Calculated properties

Calculations on P on O's site in amorphous Si2N2O (mean over sites) with r2SCAN (remark: the same calculation in HSE06 failed its lab check in oxides; a learned potential made the glass) yield a donor level (0/+) above Ev of 0.92 eV, an acceptor level (-/0) above Ev of 1.50 eV and a transition level (-/+) above Ev of 1.21 eV.